ordered LaAs0.8Sb0.2 in Immm, neutral antimony vacancy, 50-atom cell by r2SCAN+SOC -> density of states within about 0.4 eV of the Fermi energy 0.202 states/eV per atom
NbVW in Imma by SOGGA11 -> density of states within about 0.4 eV of the Fermi energy 0.605 states/eV per atom
ordered Sn0.2Ge0.6Si0.2 in Cm by AM05 -> density of states within about 0.4 eV of the Fermi energy 0.070 states/eV per atom
ordered Hf0.6Ti0.4Se1.8Te0.2 in P3m1, neutral hafnium vacancy (site 1 of 3), 45-atom cell by mBEEF -> density of states within about 0.4 eV of the Fermi energy 0.342 states/eV per atom
NiRh2Ti in P4/mmm, copper replacing nickel, 1 in 8 by DFT (r2SCAN) -> density of states within about 0.4 eV of the Fermi energy 0.841 states/eV per atom
Nb3WVC5 in R3m by r2SCAN-L -> density of states within about 0.4 eV of the Fermi energy 0.473 states/eV per atom
Y3IrCu2Al3 in P-62m by hybrid DFT (HSE06) -> density of states within about 0.4 eV of the Fermi energy 0.639 states/eV per atom
fluorite-type PtAl2 in Fm-3m, Si substituting for Pt, 1 in 8 by DFT-PBEsol -> density of states within about 0.4 eV of the Fermi energy 0.335 states/eV per atom
rhombohedral perovskite NiLaO3, ruthenium replacing nickel, 12.5% Ru by DFT (r2SCAN) (remark: doubtful) -> density of states within about 0.4 eV of the Fermi energy 0.130 states/eV per atom
VWS3Se in Imm2, neutral tungsten vacancy, 24-atom cell by r2SCAN+D3(BJ) -> density of states within about 0.4 eV of the Fermi energy 0.240 states/eV per atom, spin polarization near EF -14.95 %, cell spin magnetic moment 3.989 Bohr magnetons, maximum site-projected spin moment 1.024 Bohr magnetons
Ni2SrSi2N in I4/mmm by SOGGA11 -> density of states within about 0.4 eV of the Fermi energy 0.365 states/eV per atom
Sn2Si9C in P3m1, gallium replacing silicon (site 6 of 9), 1 in 27 by DFT (r2SCAN) -> density of states within about 0.4 eV of the Fermi energy 0.069 states/eV per atom
GaZr4Sb in P4/mcc, neutral antimony vacancy, 24-atom cell by DFT (r2SCAN) -> density of states within about 0.4 eV of the Fermi energy 0.769 states/eV per atom
ordered W0.5Mo4.5Ge3 in C2, vanadium replacing molybdenum (6-fold site), 1 in 18 by r2SCAN+rVV10+SOC -> density of states within about 0.4 eV of the Fermi energy 0.618 states/eV per atom
Co2MnScC in P2/m, neutral scandium vacancy, 30-atom cell by BEEF-vdW -> density of states within about 0.4 eV of the Fermi energy 0.728 states/eV per atom, spin polarization near EF -42.11 %, cell spin magnetic moment 15.08 Bohr magnetons, maximum site-projected spin moment 1.948 Bohr magnetons
PtNiCuAl in Pmmm, neutral Cu vacancy, 32-atom cell by hybrid DFT (HSE06) -> density of states within about 0.4 eV of the Fermi energy 0.251 states/eV per atom